Simulation summary

OH-terminated amorphous SiO₂ (4.1 OH nm⁻²), reaction O-H* + MoOCl4 → O-MoCl4(OH)*, 1.45 nm² supercell
functional: r2SCAN+rVV10
remark: this method missed its lab check on barriers; one patch of a glass that a learned potential made; the slab has a lower form
surface reaction barrier starting from the adsorbed state: 0.85 eV
transition-state energy relative to the separated reactants: -0.11 eV

clean (0001) surface of ruthenium, reaction [C2F3O2]* + Hf(NMe2)4 → NMe2* + [C2F3O2]Hf(NMe2)3* (Hf(NMe2)4 = tetrakis(dimethylamido)hafnium) at a full inhibitor layer of CF3COOH (bound by CF3COOH → C2O2F3* + ½ H2; 6.3 per nm²), less one molecule per cell,, 1.57 nm² supercell
functional: rev-vdW-DF2//r2SCAN+rVV10
remark: not checked against measurements; from a constrained structure, not a true saddle; the adsorbed precursor is ionized, so this holds only at about one per cell
surface reaction barrier starting from the adsorbed state: 2.06 eV

clean (111) surface of copper, reaction MeSO3H → O3SMe* + H* (by O-H scission; MeSO3H = methanesulfonic acid), 0.88 nm² supercell
functional: optB88-vdW//r2SCAN+rVV10
remark: r2SCAN+rVV10 missed its lab check on barriers
surface reaction barrier starting from the adsorbed state: 0.48 eV
transition-state energy relative to the separated reactants: -0.10 eV

OH-terminated amorphous Al₂O₃ (7.2 OH nm⁻²), reaction O-H* + AlMe2(OiPr) → O-AlMe(OiPr)* + CH4 (AlMe2(OiPr) = isopropoxodimethylaluminium), 1.11 nm² supercell
functional: rev-vdW-DF2//r2SCAN+rVV10
remark: r2SCAN+rVV10 missed its lab check on barriers; includes a surface proton's move; one patch of a glass that a learned potential made; the slab has a lower form
surface reaction barrier starting from the adsorbed state: 0.71 eV

Ge(111) saturated with one H on every outermost Ge atom, reaction Ge-H* + SiMe3(NMe2) → Ge-SiMe3* + HNMe2 (ligand exchange on a hydrogen-ended surface), 1.25 nm² surface cell
functional: ωB97M-V//r2SCAN+rVV10
remark: not checked against measurements
barrier height referenced to the adsorbed state: 1.17 eV
transition-state energy relative to the separated reactants: 0.70 eV
reverse barrier height with respect to the products in their adsorbed state: 1.12 eV
overall activation energy, largest rise from any state to a later one, with desorption included: 1.17 eV

amorphous Si₃N₄ film surface with NH₂ and NH site densities of 4.3 and 4.3 nm⁻², respectively, reaction NH2* + pyrrole → NC4H4* + NH3, 1.16 nm² supercell
functional: ωB97M-V//r2SCAN+rVV10
remark: r2SCAN+rVV10 missed its lab check on barriers; its edge-sharing tetrahedra may be unusually reactive; one patch of a glass that a learned potential made; the slab has a lower form
surface reaction barrier starting from the adsorbed state: 1.60 eV
transition-state energy relative to the separated reactants: 0.80 eV

Si(111):OH (one OH bound to each first-layer Si), etch step (*Si)3Si(OH) + HBr(g) → (*Si)3SiBr + H2O(g) (HBr replacing OH), 1.15 nm² surface cell
functional: rev-vdW-DF2//r2SCAN+rVV10
remark: r2SCAN+rVV10 missed its lab check on barriers; a higher saddle may lie on the way; the saddle covers only a later part of the step
barrier height above the first point on the reaction path: 0.48 eV
transition-state energy relative to the separated reactants: -0.17 eV

bare TiSi₂ (C54) (001), reaction pyridine → C5H4N* + H* (by C-H scission), 1.57 nm² supercell
functional: rev-vdW-DF2//r2SCAN+rVV10
remark: r2SCAN+rVV10 missed its lab check on barriers; other bonds change too; the slab has a lower form
surface reaction barrier starting from the adsorbed state: 0.54 eV
transition-state energy relative to the separated reactants: -0.92 eV